First-principles data

HfO2 in the polar orthorhombic Pca2_1 structure with La replacing 6.25% and Si replacing 3.12% of the cations, charge-balanced by vacancies on 1.56% of the O sites, σ = 0, single SQS configuration, Hf29La2SiO63 by r2SCAN+rVV10 (remark: a more distorted form of the stress-free polar phase is lower) => V per cation 33.91 Å3, average anion off-centring along the polar direction, relative to the fluorite sites 0.243 angstrom
α-quartz SiO2 [P3221], As on Si's site next to B on Si's site, charge -1, spin 1/2, about C1 symmetry, nucleus: As with 4 O at 1.75 to 1.89 Å, part of the defect and with the most spin by PBEsol on HSE06 geometries (remark: this charge is never the stable one; the isotropic part lacks core polarization; in a test radical the isotropic part was over 25% off the all-electron value) => isotropic hyperfine coupling to arsenic-75 3497 MHz, b(⁷⁵As) (anisotropic hf term, A∥ = a + 2b) 62.6 MHz
H-covered (0001) surface of 4H-SiC, reaction NH3(g) + H* → NH2* + H2(g) (exchange with a surface group; the two bonds swap partners) at a surface Si atom, 0.98 nm² surface cell by transition-state theory on r2SCAN+rVV10 (remark: not checked against measurements) => log rate (base 10, s⁻¹ per free site) with the gas at 1 Torr as the initial state, at 1100 °C -2.6, log rate (base 10, s⁻¹ per free site) with the gas at 1 Torr as the initial state, at 1350 °C -1.8, log rate (base 10, s⁻¹ per free site) with the gas at 1 Torr as the initial state, at 1600 °C -1.1
wurtzite AlN with B on 4.17% of the cation sites, (0001) film at -2% biaxial strain, one quasi-random Al46B2N48 cell by r2SCAN+rVV10 => effective coordination number of Al 4.0, mean bond length around Al 1.867 angstrom, effective coordination number of B 4.0, mean bond length around B 1.648 angstrom, effective coordination number of N 3.9, mean bond length around N 1.850 angstrom
fluorinated (-111) surface of monoclinic HfO2 with 18.3 F atoms per nm², reaction Hf* + 4 F* + HCl(g) → Hf vacancy + HfF3Cl(g) + HF(g) at a top Hf atom (originally bonded to already come out onto the surface, 6.3 Å from its site, and has 6 F), reconstructed surface, 1.31 nm² cell by rev-vdW-DF2//r2SCAN+rVV10 (remark: r2SCAN+rVV10 missed its lab check on which materials etch; the surface has many rebuilt forms, and lower ones may exist; the surface is metastable, as it has a lower form) => overall reaction energy per atom removed 2.45 eV
amorphous indium-zinc oxide (1:3 In:Zn), Zn atom (bonded to 4 O; 3.49 Å from the defect) at an O vacancy holding one H (charge -1; as H on metal; the missing O was bonded to 1 In and 3 Zn; nearest metals Zn at 1.5 Å, Zn at 2.0 Å, Zn at 2.1 Å, In at 2.1 Å and In at 3.5 Å) by DFT-r2SCAN (remark: not checked against measurements; a learned potential made the glass; it may ionize in a larger cell; metals trap two of the electrons, and in HSE06 such forms are almost never as stable as charge +1; without the cell's charged background, about 0.2 eV higher per unit of positive charge; with the core hole its sign may differ) => initial-state Zn 1s core-level binding energy shift relative to the Zn average in the defect-free film -0.23 eV, defect-induced initial-state shift in the Zn 1s binding energy of the same atom -0.02 eV
the aqueous cleavage of the Si-N bond of Si(NH2)(OH)2-NH2 (a cluster model of silicon nitride) by water, 3 further explicit waters, in pure water, an alternative to the lowest path found, associative path by ωB97M-V/C-PCM//B3LYP-D4 (remark: this method missed its lab check; ωB97M-V's Si-N barriers are far below those from measured etch rates) => ΔG‡(25 °C, largest rise from reactants or any earlier minimum) 70.1 kJ/mol
V_O in amorphous In-Ga-Zn-O (In:Ga:Zn = 3:2:1 at. ratio), O-site average, CN(O–Ga) = 3 by DFT-r2SCAN (remark: a learned potential made the glass; not checked against measurements) => ΔE vs the average O site for the +2 charge state 0.47 eV
molybdenum disilicide [I4/mmm], randomly located hydrogen interstitial defects (H_i), c = 3.2/100 per lattice site by r2SCAN on PBEsol geometries => N(E_F) 0.080 states/(eV atom)
polar orthorhombic ZrO2 (space group Pca2_1) with 9.38% of the cations replaced by Y and 9.38% by V, at zero stress, single quasirandom Zr26Y3V3O64 supercell without domain walls, tensor axes: 1 long axis, 3 along P (P = 0 in fluorite) by DFT-HSE06 (remark: not checked against measurements; the polar phase is strongly distorted) => stiffness coefficient C44 53 GPa, stiffness coefficient C55 13 GPa, stiffness coefficient C66 58 GPa
AlH2(Me-amd) fragment at the Al/Co-terminated CoAl (110) surface, Me-amd: N,N'-dimethylacetamidinate by rev-vdW-DF2 => change in zero-point energy upon adsorption 0.01 eV, q_Bader(ads) 0.48 e, work function change upon adsorption at one adsorbate per 0.91 nm² -1.75 eV, largest harmonic frequency of the adsorbed species 3057 cm-1
(-111) crystal plane of beta-phase ZrF4, as a surface, reaction Zr* + 4 F* + 2 HCOOH(g) → Zr vacancy + ZrF2(HCOO)2(g) + 2 HF(g) at a top Zr atom (originally bonded to 6 F), 1.80 nm² surface cell by HSE06-D3(BJ)//r2SCAN+rVV10 (remark: r2SCAN+rVV10 missed its lab check on which materials etch) => overall reaction energy per atom removed 2.85 eV